DFT results

[r²SCAN-D4//ωB97X-D3(BJ)] the gas-phase dissociative electron attachment e⁻ + SiMe(NMe2)3 → SiMe(NMe2)2⁻ + NMe2 (remark: not checked against measurements): thermodynamic threshold energy at 0 K = 3.01 eV
[HSE06 on r²SCAN geometries] one Mg atom incorporated in the a-SiC:H network with 42% H, defect charge +2, EF at mid-gap, mean over cells (lowest-energy site in each) (remark: not checked against measurements; the glass is a bond-switching model): solution energy with a gas-phase Mg atom as reference = 1.31 eV